First-principles data

Task: estimate the phonons alone in r²SCAN, at 300 K result for NbW$_3$C$_3$N (No. 25).
Answer: electron mean free path at 300 K 24.1 nm

Task: estimate the Boltzmann equation in PET-MAD, on a structure that the potential relaxed and DFT didn't result for Ga$_3$AlN$_4$ (No. 31) (temperature: 300).
Answer: mean LTC at 300 K (phonon Boltzmann equation, machine-learned force field) 121.87 W m-1 K-1, κ$_{ph}$ at 300 K along the most thermally conductive direction, from the BTE using a machine learning potential (MLP) 122.54 W m-1 K-1, Boltzmann-transport lattice thermal conductivity κ$_l$ along the poorest-conducting direction at 300 K from a machine-learned force field 120.69 W m-1 K-1, anisotropy factor κ$_{lat}$(max)/κ$_{lat}$(min) at T = 300 K from the BTE with MLIP force constants 1.02, mean phonon thermal conductivity κ$_{ph}$ at 300 K for isotopically pure material (Boltzmann transport, machine-learned force field) 130.14 W m-1 K-1 and mean relative phonon linewidth at 300 K (BTE, machine-learning potential) 0.34 %

Q: What does DFT-r2SCAN give for the (3 1 0) Sc$_5$GaS$_4$ surface (No. 87)?
A: The surface formation energy is 0.7 J m⁻².

Task: estimate the DFT-r2SCAN result for CsPaO3 (Pm-3m).
Answer: atomic volume 17 Å³/atom

Q: What does DFT-PBEsol give for W$_4$Al$_3$B$_4$ (No. 71)?
A: The atomic volume is 11 Å³/atom.

Task: estimate the DFT-r2SCAN result for LiP3 (P1).
Answer: mass density 1.99 g/cc, ΔE vs. competing phases 52 meV atom⁻¹ and cohesive energy 3.26 eV/atom

Q: What does DFT-r2SCAN give for the (4 1 1) Si$_{15}$C$_{16}$P surface (No. 217)?
A: The surface formation energy is 3.4 J m⁻².

Task: estimate the r²SCAN+rVV10 result for the (2 0 -1) Ba$_2$Sr$_2$AsPH$_2$ surface (No. 4).
Answer: surface formation energy 0.7 J m⁻²

Task: estimate the r²SCAN with the coupling to phonons result for ZrTiN$_2$ (No. 166) (spin-orbit: if heavy).
Answer: linear specific heat coefficient γ$_{el}$ (r2SCAN, incl. any SOC correction) 6.59 mJ/(mol K²)

Q: What does DFT-r2SCAN give for ZrTiFe4 (F-43m)?
A: The magnetic moment is 1.2 μ_B/atom.

Task: estimate the DD-RSH-CAM with spin-orbit coupling result for Cs$_2$CdTiO$_4$ (No. 82).
Answer: calculated DD-RSH-CAM E$_g$(min. direct) − E$_g$(fundamental) 0.12 eV

Q: What does r²SCAN+U give for the (0001) Fe$_2$F$_9$ surface (No. 155)?
A: The surface formation energy is 0.2 J m⁻².